Calculated properties

Ir4Bi3SbSe4 [No. 146] by BLYP => mh* (harmonic average over directions) 0.388 m0